{"formula": "AGS (AgGaS2)", "sg": "Pmn21", "case": "(010) face, 15.8 Å film", "xc": "HSE", "mean distance to the nearest neighbour [Å]": 2.294, "distance between the film's outermost nuclei [Å]": 14.21, "shortest distance between two atoms [Å]": 2.157}